Calculated properties

DFT (PBEsol) predicts that a neutral Si vacancy (next to 4 Si) in Ge5Si5C2 [P3m1] (36-atom cell, from the pure elements) (remark: doubtful) has a defect formation energy of 1.60 eV.